Task: estimate the HSE06 + Boltzmann transport with a constant relaxation time result for tetragonal yttrium nickel borocarbide (space group I4/mmm) (r2SCAN structure) (remark: the same calculation in r2SCAN missed its lab check on Hall coefficients for a constant mean free path).
Answer: low-field ordinary Hall constant at 295 K for a field applied along the a direction (positive if hole-like) -1.61 ×10⁻¹⁰ m³/C, low-field ordinary Hall coefficient R_H at 295 K for B ∥ c -2.03 ×10⁻¹⁰ m³/C and orientation-averaged normal Hall coefficient at 295 K (low field, negative for n-type conduction) -1.75 ×10⁻¹⁰ m³/C

Q: What does r2SCAN+SOC + Boltzmann transport with a constant mean free path give for tetragonal SrOs2P2 (space group I4/mmm) (r2SCAN structure) (remark: the same calculation in r2SCAN missed its lab check)?
A: The low-field ordinary Hall constant at 295 K for a field applied along the a direction (positive if hole-like) is 2.90 ×10⁻¹⁰ m³/C, the low-field ordinary Hall coefficient R_H at 295 K for B ∥ c is -1.47 ×10⁻¹⁰ m³/C and the orientation-averaged normal Hall coefficient at 295 K (low field, negative for n-type conduction) is 1.44 ×10⁻¹⁰ m³/C.

Q: What does r2SCAN + Boltzmann transport with a constant mean free path give for Ta3AlC2 MAX phase (r2SCAN structure) (remark: this method missed its lab check; the bands' parts of the mean Hall coefficient nearly cancel, so unequal scattering could change even its sign)?
A: The low-field ordinary Hall constant at 295 K for a field applied along the a direction (positive if hole-like) is 6.99 ×10⁻¹⁰ m³/C, the low-field ordinary Hall coefficient R_H at 295 K for B ∥ c is -59.2 ×10⁻¹⁰ m³/C and the orientation-averaged normal Hall coefficient at 295 K (low field, negative for n-type conduction) is -15.1 ×10⁻¹⁰ m³/C.

Task: estimate the r2SCAN + Boltzmann transport with a constant relaxation time result for monoclinic Ba3Ge2N2 (space group P2_1/m) (r2SCAN structure, axes b < a < c) (remark: this method missed its lab check on Hall coefficients for a constant mean free path; without dispersion, so weakly bound layers or chains may lie too far apart; a component's sign depends on the scattering that is assumed; so anisotropic that a polycrystal's value can lie far from the mean; numerically unsure, as it hardly conducts in one direction).
Answer: orientation-averaged normal Hall coefficient at 295 K (low field, negative for n-type conduction) -10.9 ×10⁻¹⁰ m³/C

Task: estimate the PBEsol + Boltzmann transport with a constant mean free path result for hexagonal La3ZrSb5 (space group P6_3/mcm) (r2SCAN structure) (remark: the same calculation in r2SCAN missed its lab check; without dispersion, so weakly bound layers or chains may lie too far apart; may not be converged; so anisotropic that a polycrystal's value can lie far from the mean).
Answer: low-field ordinary Hall constant at 295 K for a field applied along the a direction (positive if hole-like) 11.7 ×10⁻¹⁰ m³/C, low-field ordinary Hall coefficient R_H at 295 K for B ∥ c -9.15 ×10⁻¹⁰ m³/C and orientation-averaged normal Hall coefficient at 295 K (low field, negative for n-type conduction) 4.76 ×10⁻¹⁰ m³/C

Task: estimate the LAK + Boltzmann transport with a constant relaxation time result for hexagonal LaAuIn (space group P-62m) (r2SCAN structure) (remark: the same calculation in r2SCAN missed its lab check on Hall coefficients for a constant mean free path; so anisotropic that a polycrystal's value can lie far from the mean).
Answer: low-field ordinary Hall constant at 295 K for a field applied along the a direction (positive if hole-like) 5.81 ×10⁻¹⁰ m³/C, low-field ordinary Hall coefficient R_H at 295 K for B ∥ c 27.5 ×10⁻¹⁰ m³/C and orientation-averaged normal Hall coefficient at 295 K (low field, negative for n-type conduction) 13.0 ×10⁻¹⁰ m³/C

Task: estimate the HSE06 + Boltzmann transport with a constant relaxation time result for orthorhombic LuRhIn (space group Pnma) (r2SCAN structure, axes b < a < c) (remark: the same calculation in r2SCAN missed its lab check on Hall coefficients for a constant mean free path; so anisotropic that a polycrystal's value can lie far from the mean).
Answer: low-field ordinary Hall constant at 295 K for a field applied along the a direction (positive if hole-like) 4.05 ×10⁻¹⁰ m³/C, ordinary Hall coefficient R_0 at 295 K in a weak field parallel to b (negative for electron-like carriers) 6.62 ×10⁻¹⁰ m³/C, low-field ordinary Hall coefficient R_H at 295 K for B ∥ c 3.04 ×10⁻¹⁰ m³/C and orientation-averaged normal Hall coefficient at 295 K (low field, negative for n-type conduction) 4.57 ×10⁻¹⁰ m³/C

Q: What does r2SCAN+SOC + Boltzmann transport with a constant relaxation time give for CsCl-type MgAu (r2SCAN structure) (remark: the same calculation in r2SCAN missed its lab check on Hall coefficients for a constant mean free path)?
A: The weak-field ordinary Hall coefficient at 295 K is -0.486 ×10⁻¹⁰ m³/C.

Task: estimate the HSE06 + Boltzmann transport with a constant mean free path result for cubic LiNi2Si (space group Fm-3m) (r2SCAN structure) (remark: the same calculation in r2SCAN missed its lab check).
Answer: weak-field ordinary Hall coefficient at 295 K 0.117 ×10⁻¹⁰ m³/C

Q: What does r2SCAN+SOC + Boltzmann transport with a constant mean free path give for A15 Nb3Ga (r2SCAN structure) (remark: the same calculation in r2SCAN missed its lab check; the lattice has imaginary phonons at 295 K in one or more functionals; the mean Hall coefficient's sign depends on the scattering that is assumed)?
A: The weak-field ordinary Hall coefficient at 295 K is -0.904 ×10⁻¹⁰ m³/C.

Task: estimate the LAK + Boltzmann transport with a constant mean free path result for cubic ZrCu2Cd (space group Fm-3m) (r2SCAN structure) (remark: the same calculation in r2SCAN missed its lab check).
Answer: weak-field ordinary Hall coefficient at 295 K 3.88 ×10⁻¹⁰ m³/C

Task: estimate the r2SCAN + Boltzmann transport with a constant relaxation time result for hexagonal HfAuGa (space group P-6m2) (r2SCAN structure) (remark: this method missed its lab check on Hall coefficients for a constant mean free path; the mean Hall coefficient's sign depends on the scattering that is assumed).
Answer: low-field ordinary Hall constant at 295 K for a field applied along the a direction (positive if hole-like) 17.7 ×10⁻¹⁰ m³/C, low-field ordinary Hall coefficient R_H at 295 K for B ∥ c 42.8 ×10⁻¹⁰ m³/C and orientation-averaged normal Hall coefficient at 295 K (low field, negative for n-type conduction) 26.1 ×10⁻¹⁰ m³/C

Q: What does LAK + Boltzmann transport with a constant mean free path give for tetragonal ScCo2Si2 (space group I4/mmm) (r2SCAN structure) (remark: the same calculation in r2SCAN missed its lab check; a component's sign depends on the scattering that is assumed)?
A: The low-field ordinary Hall constant at 295 K for a field applied along the a direction (positive if hole-like) is 3.69 ×10⁻¹⁰ m³/C, the low-field ordinary Hall coefficient R_H at 295 K for B ∥ c is -0.445 ×10⁻¹⁰ m³/C and the orientation-averaged normal Hall coefficient at 295 K (low field, negative for n-type conduction) is 2.31 ×10⁻¹⁰ m³/C.

Q: What does r2SCAN + Boltzmann transport with a constant mean free path give for La2InGe2 (space group P4/mbm) (r2SCAN structure) (remark: this method missed its lab check; the mean Hall coefficient's sign depends on the scattering that is assumed; so anisotropic that a polycrystal's value can lie far from the mean)?
A: The low-field ordinary Hall constant at 295 K for a field applied along the a direction (positive if hole-like) is -1.81 ×10⁻¹⁰ m³/C, the low-field ordinary Hall coefficient R_H at 295 K for B ∥ c is 7.06 ×10⁻¹⁰ m³/C and the orientation-averaged normal Hall coefficient at 295 K (low field, negative for n-type conduction) is 1.14 ×10⁻¹⁰ m³/C.

Task: estimate the HSE06 + Boltzmann transport with a constant mean free path result for orthorhombic Sc4BCl6 (space group Pbam) (r2SCAN structure, axes c < a < b) (remark: the same calculation in r2SCAN missed its lab check; so anisotropic that a polycrystal's value can lie far from the mean).
Answer: low-field ordinary Hall constant at 295 K for a field applied along the a direction (positive if hole-like) -24.4 ×10⁻¹⁰ m³/C, ordinary Hall coefficient R_0 at 295 K in a weak field parallel to b (negative for electron-like carriers) -24.5 ×10⁻¹⁰ m³/C, low-field ordinary Hall coefficient R_H at 295 K for B ∥ c -317 ×10⁻¹⁰ m³/C and orientation-averaged normal Hall coefficient at 295 K (low field, negative for n-type conduction) -122 ×10⁻¹⁰ m³/C

Q: What does HSE06 + Boltzmann transport with a constant mean free path give for orthorhombic molybdenum nickel boride (r2SCAN structure, axes a < b < c) (remark: the same calculation in r2SCAN missed its lab check)?
A: The low-field ordinary Hall constant at 295 K for a field applied along the a direction (positive if hole-like) is 0.266 ×10⁻¹⁰ m³/C, the ordinary Hall coefficient R_0 at 295 K in a weak field parallel to b (negative for electron-like carriers) is -6.87 ×10⁻¹⁰ m³/C, the low-field ordinary Hall coefficient R_H at 295 K for B ∥ c is 2.64 ×10⁻¹⁰ m³/C and the orientation-averaged normal Hall coefficient at 295 K (low field, negative for n-type conduction) is -1.32 ×10⁻¹⁰ m³/C.

Q: What does r2SCAN + Boltzmann transport with a constant relaxation time give for B2 LuZn (space group Pm-3m) (r2SCAN structure) (remark: this method missed its lab check on Hall coefficients for a constant mean free path; the mean Hall coefficient's sign depends on the scattering that is assumed)?
A: The weak-field ordinary Hall coefficient at 295 K is 0.989 ×10⁻¹⁰ m³/C.

Task: estimate the PBEsol + Boltzmann transport with a constant relaxation time result for tetragonal Au2Be (space group I4/mmm) (r2SCAN structure) (remark: the same calculation in r2SCAN missed its lab check on Hall coefficients for a constant mean free path; the mean Hall coefficient's sign depends on the scattering that is assumed).
Answer: low-field ordinary Hall constant at 295 K for a field applied along the a direction (positive if hole-like) -0.454 ×10⁻¹⁰ m³/C, low-field ordinary Hall coefficient R_H at 295 K for B ∥ c -0.027 ×10⁻¹⁰ m³/C and orientation-averaged normal Hall coefficient at 295 K (low field, negative for n-type conduction) -0.311 ×10⁻¹⁰ m³/C

Task: estimate the r2SCAN + Boltzmann transport with a constant mean free path result for YPd3S4 (space group Pm-3n) (r2SCAN structure) (remark: this method missed its lab check; the mean Hall coefficient's sign depends on the scattering that is assumed; the bands' parts of the mean Hall coefficient nearly cancel, so unequal scattering could change even its sign).
Answer: weak-field ordinary Hall coefficient at 295 K 2.10 ×10⁻¹⁰ m³/C

Task: estimate the r2SCAN+SOC + Boltzmann transport with a constant mean free path result for BaGe (space group Cmcm) (r2SCAN structure, axes c < a < b) (remark: the same calculation in r2SCAN missed its lab check; the mean Hall coefficient's sign depends on the scattering that is assumed; so anisotropic that a polycrystal's value can lie far from the mean).
Answer: low-field ordinary Hall constant at 295 K for a field applied along the a direction (positive if hole-like) -52.6 ×10⁻¹⁰ m³/C, ordinary Hall coefficient R_0 at 295 K in a weak field parallel to b (negative for electron-like carriers) 13.7 ×10⁻¹⁰ m³/C, low-field ordinary Hall coefficient R_H at 295 K for B ∥ c -54.8 ×10⁻¹⁰ m³/C and orientation-averaged normal Hall coefficient at 295 K (low field, negative for n-type conduction) -31.2 ×10⁻¹⁰ m³/C

Task: estimate the r2SCAN + Boltzmann transport with a constant relaxation time result for orthorhombic KHg2 (space group Imma) (r2SCAN structure, axes a < b < c) (remark: this method missed its lab check on Hall coefficients for a constant mean free path).
Answer: low-field ordinary Hall constant at 295 K for a field applied along the a direction (positive if hole-like) -4.06 ×10⁻¹⁰ m³/C, ordinary Hall coefficient R_0 at 295 K in a weak field parallel to b (negative for electron-like carriers) -2.24 ×10⁻¹⁰ m³/C, low-field ordinary Hall coefficient R_H at 295 K for B ∥ c -2.23 ×10⁻¹⁰ m³/C and orientation-averaged normal Hall coefficient at 295 K (low field, negative for n-type conduction) -2.85 ×10⁻¹⁰ m³/C

Q: What does HSE06 + Boltzmann transport with a constant relaxation time give for LaNi2Sn2 (space group P4/nmm) (r2SCAN structure) (remark: the same calculation in r2SCAN missed its lab check on Hall coefficients for a constant mean free path)?
A: The low-field ordinary Hall constant at 295 K for a field applied along the a direction (positive if hole-like) is 2.80 ×10⁻¹⁰ m³/C, the low-field ordinary Hall coefficient R_H at 295 K for B ∥ c is -1.41 ×10⁻¹⁰ m³/C and the orientation-averaged normal Hall coefficient at 295 K (low field, negative for n-type conduction) is 1.39 ×10⁻¹⁰ m³/C.

Task: estimate the PBEsol + Boltzmann transport with a constant relaxation time result for hexagonal Zr5Pb3Sn (space group P6_3/mcm) (r2SCAN structure) (remark: the same calculation in r2SCAN missed its lab check on Hall coefficients for a constant mean free path; so anisotropic that a polycrystal's value can lie far from the mean).
Answer: low-field ordinary Hall constant at 295 K for a field applied along the a direction (positive if hole-like) -3.15 ×10⁻¹⁰ m³/C, low-field ordinary Hall coefficient R_H at 295 K for B ∥ c 9.78 ×10⁻¹⁰ m³/C and orientation-averaged normal Hall coefficient at 295 K (low field, negative for n-type conduction) 1.16 ×10⁻¹⁰ m³/C

Task: estimate the HSE06 + Boltzmann transport with a constant mean free path result for ZrCo2Si2 (space group I4/mmm) (r2SCAN structure) (remark: the same calculation in r2SCAN missed its lab check).
Answer: low-field ordinary Hall constant at 295 K for a field applied along the a direction (positive if hole-like) 0.289 ×10⁻¹⁰ m³/C, low-field ordinary Hall coefficient R_H at 295 K for B ∥ c 0.111 ×10⁻¹⁰ m³/C and orientation-averaged normal Hall coefficient at 295 K (low field, negative for n-type conduction) 0.230 ×10⁻¹⁰ m³/C